formula & space group & theory & result \\
\hline
cubic Hg$_2$Ir$_2$O$_7$ & #227 & r2SCAN meta-GGA & density 11.20 g/cm³; energy above competing phases -40 meV/atom; cohesive energy 3.89 eV/atom; states at Fermi level 0.45 per eV per atom \\
orthorhombic Ag$_2$IF & #64 & DD-RSH-CAM with spin-orbit coupling & computed excess of the least direct gap over the band gap by DD-RSH-CAM 0.47 eV \\
orthorhombic ThNi & #63 & r2SCAN meta-GGA & mean energy of a set of vacancies 1.60 eV \\
Sc4Hf3ZrFe16 & Cmm2 & r2SCAN meta-GGA & net moment 1.16 μB per atom \\
monoclinic MnFe$_6$Al$_3$ & #11 & r2SCAN meta-GGA & volume 12.5 Å³ per atom \\
Ag2HgGeSe4 & I-4 & r2SCAN+rVV10 & energy of formation -0.23 eV per atom \\
orthorhombic AcPd$_2$Pb(001) slab & #51 & r2SCAN meta-GGA & work function 3.52 eV \\
Rh3Pt3Sn2Bi4 & P-3m1 & r2SCAN+rVV10 & bulk modulus 135 GPa \\
orthorhombic PdTeO$_4$ & #65 & r2SCAN meta-GGA & density 6.86 g/cm³; energy above competing phases 118 meV/atom; cohesive energy 3.65 eV/atom; states at Fermi level 0.11 per eV per atom \\
triclinic LiCu$_7$Mo$_3$O$_{16}$(ClO$_4$) & #1 & HSE06 hybrid DFT & density 4.26 g/cm³ \\
monoclinic WMo$_2$Al$_8$(112) slab & #12 & r2SCAN meta-GGA & work function 4.35 eV \\
hexagonal Ti$_6$CoSi$_2$ & #189 & r2SCAN+rVV10 & density 4.92 g/cm³; energy above competing phases 24 meV/atom; cohesive energy 5.46 eV/atom; states at Fermi level 0.57 per eV per atom \\